| Formula | Space group | System | Method | Remark | Result |
|---|---|---|---|---|---|
| Co₂NiPd | P4/nmm, No. 129 | - | PBEsol | doubtful | MCA energy (positive for easy-axis anisotropy) -0.023 meV atom⁻¹; MAE density (easy axis if positive) -0.323 MJ/m³ |
| Cd₂SnPbPAs₃ | P1, No. 1 | ε_biax = +1% in the (001) plane | r2SCAN | - | volume 28.7 Å³ per atom |
| Nb₂SSeTe₂ | P3m1, No. 156 | - | rVV10 | without LO-TO splitting | highest optical phonon frequency at Γ 317 1/cm |
| Li₂Ga₂O₃Te | C2, No. 5 | - | vdW-DF3-opt2 | - | volume 17.2 Å³ per atom |
| FeRuPtAu₅ | Pmm2, No. 25 | - | SevenNet-0 (machine-learned potential) | doubtful: it relaxed to a cell whose proportions differ from the given one's by over 8% | softest optical mode frequency at q = 0 (negative if unstable) 37.09 1/cm |
| PbZn₄Te₅ | R3̄m, No. 166 | at p = 2 GPa | PBEsol | - | volume 23.7 Å³ per atom |
| LaMnSbO6 | P312 | -1% biaxial strain in the (0001) plane | HISS | - | net spin moment 0.33 μB per atom |
| monoclinic aluminum niobate | - | - | r2SCAN | doubtful | mh* (harmonic average over directions) 2.955 m₀ |
| AuBSe₂ | I4̄2d, No. 122 | - | r2SCAN | - | volume 19.0 Å³ per atom |
| WPt₄ | I4/m, No. 87 | - | PBEsol | - | formation energy -0.29 eV atom⁻¹ |
| Ru₃Ir₃Co | Cm, No. 8 | 120-degree spiral spin configuration | BLYP | - | net spin moment 0.00 μB per atom |
| CoNi₅Al | I4mm, No. 107 | - | WC | - | mean density of states in a window of roughly ±0.2 eV centred on EF 1.234 states/eV per atom; spin polarization near EF -65.68 %; maximum local spin moment 1.739 Bohr magnetons |